[GGA-PBEsol] TaPt in P4/mmm: mean atomic volume = 16 Å³ per atom
[r²SCAN] ordered AlAs0.25Sb0.75 in Amm2, orthorhombic, at 2 GPa: frequency of the lowest Γ-point optical mode (negative values denote imaginary frequencies) = 51.17 cm^-1, average κ_L at 300 K = 40.93 W/(m K), isotropic average of the lattice thermal conductivity tensor at 300 K in the absence of isotopic disorder = 41.84 W/(m K)
[GGA-PBEsol] B2 Ba1 Mg1 O5 in C2, monoclinic, +0.5% isotropic strain within the (100) plane: energy relative to the unstrained structure = 0.210 meV per atom, mean biaxial stress (tension positive) = 0.517 GPa
[r²SCAN] Ba1 F6 Mn1 Zn1 in P312, trigonal: frequency of the lowest Γ-point optical mode (negative values denote imaginary frequencies) = 55.41 cm^-1
[TASK] Al1 Au1 Li1 Y1 in F-43m, cubic: average electron effective mass = 0.53 m0
[r²SCAN] ordered Sc0.25Ga0.25Al0.5N in P4mm, tetragonal, at 6 GPa: frequency of the lowest Γ-point optical mode (negative values denote imaginary frequencies) = 162.8 cm^-1, average κ_L at 300 K = 10.34 W/(m K), lattice contribution to the thermal conductivity normal to the c axis at 300 K = 11.23 W/(m K), c-axis lattice thermal conductivity at 300 K = 8.571 W/(m K), isotropic average of the lattice thermal conductivity tensor at 300 K in the absence of isotopic disorder = 10.36 W/(m K)
[mBJ] O8 Pb1 Rb2 Se2 in R-3m, rhombohedral: average electron effective mass = 0.68 m0
[HSE] ordered Rb2S0.5Te0.5 in R-3m, rhombohedral: mean atomic volume = 46 Å³ per atom
[r²SCAN] Au2Al in Cmmm: density ρ = 14.09 g/cc, average nearest-neighbor distance = 2.735 Å, a = 4.324 Å, lattice constant b = 12.88 Å, unit-cell edge length c = 3.563 Å, average of the 12 shortest interatomic distances from the Au site = 2.889 Å
[r²SCAN] SrAuZn3 in Fmm2: mean atomic volume = 21 Å³ per atom
[HSE12+SOC] MgSnZn2Te4 in I-4: theoretical electronic band gap = 1.3 eV
[LDA] Al1 Pt7 in Fm-3m, cubic (remark: doubtful): density of states within about 0.2 eV of the Fermi energy = 1.117 states/eV per atom
[HSE] Sr2MnO3 in C2/m: mean atomic volume = 15 Å³ per atom
[r²SCAN] ordered Mg0.5Cd0.25Zn0.25Se0.25S0.75 in Pm, monoclinic: direction-averaged hole mass m_h (harmonic mean) = 0.538 m0, highest zone-center phonon frequency of the computed cell = 361.9 cm^-1, Mg2CdZnSe4–Mg2CdZnS4 mixing energy (Amm2 endmembers as reference) = 7.176 meV per atom
[GGA-PBEsol] Na3AuO in Pm-3m: frequency of the lowest Γ-point optical mode (negative values denote imaginary frequencies) = 81.43 cm^-1, birefringence (n_e − n_o) = 0.000
[r²SCAN] Br4 Cs2 Pb1 in C2/m, monoclinic, -1% isotropic strain within the (010) plane: mean atomic volume = 40 Å³ per atom